Simulation summary

We ran optB88-vdW on the (100) surface of NbRu3 in I4/mmm (7.7 Å film) and found that its electronic density of states near the Fermi level (within about 0.2 eV) is 1.156 states/eV per atom.
When rhombohedral MgO8Pt3 in #166 is calculated with MACE-MPA-0+D3(BJ) (machine-learned potential), the mean atomic volume is 11.5 A^3/atom.
We ran rVV10 on Ni_Ge in hexagonal CoGeMn in #194 (on 1 of 12 sublattice sites) and found that its electronic density of states near the Fermi level (within about 0.4 eV) is 0.878 states/eV per atom, its spin polarization ratio near the Fermi energy is 0.61 %, its net spin magnetisation per cell is 33.16 μB and its maximum local spin moment is 2.443 μB.
We ran LDA on a neutral S vacancy (site 2 of 2) in Pb2CdS3 in Immm (30-atom cell) and found that its theoretical HOMO-LUMO gap is 0.000 eV.
We ran PET-OMAD-S (machine-learned potential) on monoclinic Au4Pd2Ti in #12 and found that its ΔHf is -0.37 eV atom⁻¹.
We ran r2SCAN+D3(BJ)-ATM on F_O (site 1 of 4) in monoclinic HfO7Si2V in #5 (on 1 of 21 sublattice sites) and found that its substitution energy E_sub is 3.20 eV.
We ran r2SCAN on La substituting for Sc in ScIrAu2 in P4/mmm (1 in 8) and found that its electronic density of states near the Fermi level (within about 0.4 eV) is 0.186 states/eV per atom.
When the (101) surface of RbCaCl3 in P4/mbm (4.4 Å film) is calculated with PBEsol, the EA is 1.61 eV.
When the (010) facet of monoclinic Ge2Sb2SeTe4 in #8 (11.8 Å thin film) is calculated with r2SCAN+rVV10, the EA is 3.98 eV.
We ran PET-OMat-S (machine-learned potential) on neutral H_i in tetragonal Mo2Ta3 in #139 (25-atom supercell, Mo-rich conditions) and found that its defect formation enthalpy ΔHf is -0.31 eV.
When orthorhombic CdHg2Se4Sn in #31 is calculated with HSE06, the theoretical minimum direct band gap is 1.520 eV.
We ran DD-RSH-CAM on neutral Xe_i in monoclinic I in #13 (simulation box of 32 atoms) and found that its theoretical largest spacing between adjacent energy levels near the Fermi level is 0.990 eV and its theoretical HOMO-LUMO gap is 0.990 eV. Experiment gives undoped I (Cmce) a band gap of 1.25 eV (bulk crystalline iodine).
We ran SCAN+rVV10 on Sb substituting for Sc in AlB2-type ScB2 in P6/mmm (1 in 8) and found that its electronic density of states near the Fermi level (within about 0.4 eV) is 0.285 states/eV per atom.
When rhombohedral O6SbSr2Tl in #148 is calculated with r2SCAN+rVV10, the theoretical largest spacing between adjacent energy levels near the Fermi level is 1.636 eV and the theoretical HOMO-LUMO gap is 1.636 eV.
When P_Te (site 5 of 5) in trigonal Cd4Hg2SeTe5 in #156 (on 1 of 15 sublattice sites) is calculated with r2SCAN, the a-axis lattice constant is 4.556 Å, the c-axis length is 22.35 Å, the mean dopant–neighbour distance over the 4 closest atoms is 2.484 Å and the relative change in volume per atom is -2.197 %.
When Pd_Pt (site 2 of 3) in monoclinic Pt3Si8Ti4Zr in #6 (on 1 of 6 sublattice sites) is calculated with PBEsol, the electronic density of states near the Fermi level (within about 0.4 eV) is 0.537 states/eV per atom.
When Ru_In in zinc-blende InSb in #216 (on 1 of 16 sublattice sites) is calculated with PBEsol+DMFT, the max. long-lived d moment (PM state) is 0.305 μB and the max. d-shell μ_inst is 1.426 μB.
When triclinic C16N8H48BrCl3 in #1 is calculated with PBEsol (remark: doubtful), the harmonic average of the effective mass of holes over crystal directions is 2.649 m0.
We ran MS-B86bl on tetragonal Mo4RhV5 in #123 and found that its electronic density of states near the Fermi level (within about 0.2 eV) is 0.754 states/eV per atom.
When Pt_Ru in cubic La4MgRu in #216 (on 1 of 4 sublattice sites) is calculated with PET-OMat-S (machine-learned potential), the substitution energy E_sub is -1.66 eV.
We ran r2SCAN+SOC on the (11-20) facet of hexagonal C2SbSnZr4 in #187 (8.4 Å thin film) and found that its theoretical energy gap is 0.00 eV.
When neutral V_Pd in tetragonal AuMnPd2 in #123 (simulation box of 32 atoms) is calculated with r2SCAN, the mean outward displacement of first-shell atoms from the defect site is -0.034 Å and the maximum host-atom displacement Δr_max is 0.062 Å.
We ran MS1 on Mg3Se2S in Pm and found that its electron effective mass is 0.25 m0.
We ran PBEsol on triclinic Ag3Hg2In3Se2Te6 in #1 and found that its ΔHf is -0.22 eV atom⁻¹.